Mg3Cd in P63/mmc, r2SCAN structure by r2SCAN with spin–orbit coupling + Boltzmann transport with a constant mean free path (remark: not checked against measurements) → [ρ(B) − ρ(0)]/ρ(0) (orbital, B ⊥ J, mean of three axes, Bλ = 100 T nm) 5.5 %, [ρ(B) − ρ(0)]/ρ(0) (orbital, B ⊥ J, mean of three axes, Bλ = 1000 T nm) 110 %, orbital contribution to the longitudinal magnetoresistance at Bλ = 100 T nm, averaged over x, y and z 2.7 %, orbital contribution to the longitudinal magnetoresistance at Bλ = 1000 T nm, averaged over x, y and z 37 %
YAu2Si2 (yttrium gold silicide) in I4/mmm, r2SCAN lattice parameters and atomic positions by HSE06 + Boltzmann transport with a constant mean free path (remark: not checked against measurements) → [ρ(B) − ρ(0)]/ρ(0) (orbital, B ⊥ J, mean of three axes, Bλ = 100 T nm) 0.79 %, [ρ(B) − ρ(0)]/ρ(0) (orbital, B ⊥ J, mean of three axes, Bλ = 1000 T nm) 23 %, orbital contribution to the longitudinal magnetoresistance at Bλ = 100 T nm, averaged over x, y and z 0.62 %, orbital contribution to the longitudinal magnetoresistance at Bλ = 1000 T nm, averaged over x, y and z 18 %
BiPtSe (bismuth platinum selenide) in P2_13, r2SCAN lattice parameters and atomic positions by r2SCAN with spin–orbit coupling + Boltzmann transport with a constant mean free path (remark: not checked against measurements) → [ρ(B) − ρ(0)]/ρ(0) (orbital, B ⊥ J, mean of three axes, Bλ = 100 T nm) 1.7 %, [ρ(B) − ρ(0)]/ρ(0) (orbital, B ⊥ J, mean of three axes, Bλ = 1000 T nm) 53 %, orbital contribution to the longitudinal magnetoresistance at Bλ = 100 T nm, averaged over x, y and z 0.75 %, orbital contribution to the longitudinal magnetoresistance at Bλ = 1000 T nm, averaged over x, y and z 19 %
antiperovskite BPbSc3, r2SCAN lattice parameters and atomic positions by PBEsol + Boltzmann transport with a constant mean free path (remark: not checked against measurements) → [ρ(B) − ρ(0)]/ρ(0) (orbital, B ⊥ J, mean of three axes, Bλ = 100 T nm) 7.6 %, [ρ(B) − ρ(0)]/ρ(0) (orbital, B ⊥ J, mean of three axes, Bλ = 1000 T nm) 150 %, orbital contribution to the longitudinal magnetoresistance at Bλ = 100 T nm, averaged over x, y and z 4.4 %, orbital contribution to the longitudinal magnetoresistance at Bλ = 1000 T nm, averaged over x, y and z 42 %
LiPt intermetallic in P-6m2, r2SCAN lattice parameters and atomic positions by LAK + Boltzmann transport with a constant mean free path (remark: not checked against measurements) → [ρ(B) − ρ(0)]/ρ(0) (orbital, B ⊥ J, mean of three axes, Bλ = 100 T nm) 0.41 %, [ρ(B) − ρ(0)]/ρ(0) (orbital, B ⊥ J, mean of three axes, Bλ = 1000 T nm) 15 %, orbital contribution to the longitudinal magnetoresistance at Bλ = 100 T nm, averaged over x, y and z 0.010 %, orbital contribution to the longitudinal magnetoresistance at Bλ = 1000 T nm, averaged over x, y and z 0.34 %
Nb6Zn7 intermetallic in R-3m, r2SCAN lattice parameters and atomic positions by r2SCAN + Boltzmann transport with a constant mean free path (remark: not checked against measurements) → [ρ(B) − ρ(0)]/ρ(0) (orbital, B ⊥ J, mean of three axes, Bλ = 100 T nm) 5.3 %, [ρ(B) − ρ(0)]/ρ(0) (orbital, B ⊥ J, mean of three axes, Bλ = 1000 T nm) 130 %, orbital contribution to the longitudinal magnetoresistance at Bλ = 100 T nm, averaged over x, y and z 2.6 %, orbital contribution to the longitudinal magnetoresistance at Bλ = 1000 T nm, averaged over x, y and z 36 %
Zr5Ir3 intermetallic in P6_3/mcm, r2SCAN lattice parameters and atomic positions by HSE06 + Boltzmann transport with a constant mean free path (remark: not checked against measurements) → [ρ(B) − ρ(0)]/ρ(0) (orbital, B ⊥ J, mean of three axes, Bλ = 100 T nm) 5.2 %, [ρ(B) − ρ(0)]/ρ(0) (orbital, B ⊥ J, mean of three axes, Bλ = 1000 T nm) 97 %, orbital contribution to the longitudinal magnetoresistance at Bλ = 100 T nm, averaged over x, y and z 2.6 %, orbital contribution to the longitudinal magnetoresistance at Bλ = 1000 T nm, averaged over x, y and z 30 %
BaNi2P4 in I4/mmm, r2SCAN structure by r2SCAN with spin–orbit coupling + Boltzmann transport with a constant mean free path (remark: not checked against measurements) → [ρ(B) − ρ(0)]/ρ(0) (orbital, B ⊥ J, mean of three axes, Bλ = 100 T nm) 2.3 %, [ρ(B) − ρ(0)]/ρ(0) (orbital, B ⊥ J, mean of three axes, Bλ = 1000 T nm) 61 %, orbital contribution to the longitudinal magnetoresistance at Bλ = 100 T nm, averaged over x, y and z 0.93 %, orbital contribution to the longitudinal magnetoresistance at Bλ = 1000 T nm, averaged over x, y and z 15 %
YCu2Sn2 in P4/nmm, r2SCAN structure by r2SCAN with spin–orbit coupling + Boltzmann transport with a constant mean free path (remark: not checked against measurements) → [ρ(B) − ρ(0)]/ρ(0) (orbital, B ⊥ J, mean of three axes, Bλ = 100 T nm) 4.1 %, [ρ(B) − ρ(0)]/ρ(0) (orbital, B ⊥ J, mean of three axes, Bλ = 1000 T nm) 71 %, orbital contribution to the longitudinal magnetoresistance at Bλ = 100 T nm, averaged over x, y and z 2.4 %, orbital contribution to the longitudinal magnetoresistance at Bλ = 1000 T nm, averaged over x, y and z 31 %
NaCl-type scandium monoselenide, r2SCAN lattice parameters and atomic positions by HSE06 + Boltzmann transport with a constant mean free path (remark: not checked against measurements; the lattice has imaginary phonons at 295 K in one or more functionals) → [ρ(B) − ρ(0)]/ρ(0) (orbital, B ⊥ J, mean of three axes, Bλ = 100 T nm) 0.74 %, [ρ(B) − ρ(0)]/ρ(0) (orbital, B ⊥ J, mean of three axes, Bλ = 1000 T nm) 12 %, orbital contribution to the longitudinal magnetoresistance at Bλ = 100 T nm, averaged over x, y and z 0.46 %, orbital contribution to the longitudinal magnetoresistance at Bλ = 1000 T nm, averaged over x, y and z 3.6 %
fcc La in Fm-3m, r2SCAN structure by r2SCAN with spin–orbit coupling + Boltzmann transport with a constant mean free path (remark: not checked against measurements; the structure isn't fully relaxed; the lattice has imaginary phonons at 295 K in one or more functionals) → [ρ(B) − ρ(0)]/ρ(0) (orbital, B ⊥ J, mean of three axes, Bλ = 100 T nm) 1.1 %, [ρ(B) − ρ(0)]/ρ(0) (orbital, B ⊥ J, mean of three axes, Bλ = 1000 T nm) 33 %, orbital contribution to the longitudinal magnetoresistance at Bλ = 100 T nm, averaged over x, y and z 0.73 %, orbital contribution to the longitudinal magnetoresistance at Bλ = 1000 T nm, averaged over x, y and z 19 %
Hg (elemental mercury) in R-3m, r2SCAN lattice parameters and atomic positions by LAK + Boltzmann transport with a constant mean free path (remark: not checked against measurements; the lattice has imaginary phonons at 295 K in one or more functionals) → [ρ(B) − ρ(0)]/ρ(0) (orbital, B ⊥ J, mean of three axes, Bλ = 100 T nm) 0.48 %, [ρ(B) − ρ(0)]/ρ(0) (orbital, B ⊥ J, mean of three axes, Bλ = 1000 T nm) 23 %, orbital contribution to the longitudinal magnetoresistance at Bλ = 100 T nm, averaged over x, y and z 0.39 %, orbital contribution to the longitudinal magnetoresistance at Bλ = 1000 T nm, averaged over x, y and z 17 %